Relaxed structures from a DFT study of a free-standing (011) film of 8 cation layers cut from monoclinic (P21/c) Hf0.5Zr0.5O2; Hf and Zr in alternate planes, with 1 HCl taken up on each face per 38 Å² cell

They can include metastable forms, forms that only their symmetry keeps from distorting, and reference structures, such as a clean host or a free molecule. Many lattices were held, and may come from another functional. Learned potentials proposed many of the starting structures, and made any amorphous part.

A film (2 Cl, 2 H, 8 Hf, 32 O and 8 Zr atoms), relaxed in r2SCAN+rVV10:
52
Lattice="5.1073 0 0 0.8419 7.3607 0 0 0 31.3" pbc="T T F"
Cl 2.846 4.574 6.986
H 4.226 6.821 8.085
O 3.36 0.092 8.814
O 0.742 2.856 9.214
Zr 2.176 4.389 9.285
O 1.576 6.482 9.363
Hf 1.71 1.037 9.625
O 3.062 2.578 9.971
O 3.934 4.958 10.159
Zr 5.121 6.531 10.715
Hf 4.692 3.147 11.024
O 0.174 1.109 11.071
O 1.12 4.646 11.19
O 2.57 0.26 11.312
O 3.474 3.682 12.608
O 5.737 6.546 12.806
Zr 1.347 0.687 12.931
O 0.715 2.741 12.959
Hf 1.773 4.667 13.215
O 2.975 6.225 13.739
O 3.073 1.237 13.905
Zr 4.241 2.821 14.432
O 5.315 4.769 14.7
Hf 4.67 6.796 14.752
O 0.283 0.914 14.87
O 2.528 3.803 15.01
O 3.458 7.308 16.308
O 4.885 2.842 16.503
Zr 1.342 4.328 16.596
O 5.8 6.379 16.64
Hf 0.923 0.946 16.914
O 2.118 2.5 17.433
O 3.054 4.87 17.603
Zr 4.23 6.459 18.127
O 4.454 1.049 18.381
Hf 3.82 3.075 18.424
O 5.382 4.563 18.565
O 1.676 0.075 18.707
O 2.589 3.495 20.027
O 4.888 6.466 20.171
Zr 0.477 0.621 20.323
O 4.987 2.677 20.282
Hf 0.887 4.587 20.627
O 2.095 6.136 21.153
O 2.111 1.164 21.38
Zr 3.463 2.727 21.746
O 4.435 4.671 21.989
Hf 3.829 6.717 22.032
O 4.422 0.891 22.141
O 1.752 3.68 22.492
H 1.689 4.298 23.23
Cl 3.157 6.581 24.314

A film (2 Cl, 2 H, 8 Hf, 32 O and 8 Zr atoms), relaxed in r2SCAN+rVV10:
52
Lattice="5.1073 0 0 0.8419 7.3607 0 0 0 31.3" pbc="T T F"
Cl 2.835 4.531 7.018
H 4.229 6.811 8.114
O 3.357 0.079 8.845
O 0.735 2.833 9.248
Zr 2.17 4.366 9.32
O 1.57 6.46 9.389
Hf 1.701 1.013 9.657
O 3.048 2.554 10.025
O 3.935 4.933 10.18
Zr 5.115 6.51 10.744
O 0.166 1.087 11.103
Hf 4.687 3.128 11.059
O 1.115 4.63 11.223
O 2.555 0.221 11.342
O 3.476 3.688 12.644
O 5.73 6.528 12.837
Zr 1.342 0.671 12.96
O 0.708 2.725 12.984
Hf 1.764 4.649 13.25
O 2.954 6.212 13.802
O 3.08 1.22 13.91
Zr 4.234 2.812 14.466
O 5.305 4.76 14.735
Hf 4.665 6.786 14.781
O 0.282 0.909 14.895
O 2.499 3.753 15.039
O 3.482 7.349 16.346
O 4.885 2.835 16.529
Zr 1.34 4.331 16.635
O 5.806 6.379 16.663
Hf 0.924 0.95 16.922
O 2.092 2.504 17.521
O 3.09 4.875 17.555
Zr 4.244 6.456 18.162
O 4.459 1.055 18.395
Hf 3.828 3.092 18.458
O 5.372 4.591 18.607
O 1.639 0.022 18.721
O 2.611 3.671 20.01
O 4.872 6.538 20.23
Zr 0.498 0.665 20.275
O 4.942 2.674 20.321
Hf 0.869 4.579 20.727
O 2.262 1.15 21.215
O 2.008 6.217 21.261
Zr 3.292 2.891 21.815
O 4.343 4.744 22.059
Hf 3.75 6.698 22.051
O 4.499 0.913 22.363
O 1.65 3.65 22.376
H 5.133 0.821 23.094
Cl 2.98 7.156 24.282
